Calculated properties

r2SCAN shifted to the HSE06 gap predicts that SrF<sub>2</sub> (strontium fluoride) [No. 189] has a refractive index at long wavelengths of 1.51, an electronic permittivity of 2.27, a refractive index at 589 nm of 1.51, a birefringence at long wavelengths of 0.008, a birefringence at 589 nm of 0.009 and a Abbe number of 110. Experiment gives SrF2 (Fm-3m) a refractive index of 1.442 (at 589 nm, 298 K) and an electronic permittivity of 2.08 (square of refractive index, labelled sodium D line). r2SCAN+rVV10 shifted to the HSE06 gap gives Rb2CaHfTe4 [P2/m] a refractive index at long wavelengths of 2.64, an electronic permittivity of 6.97, a refractive index at 589 nm of 3.09, a birefringence at long wavelengths of 0.328, a birefringence at 589 nm of 0.526 and an onset of direct absorption at 1 per μm of 1.10 eV.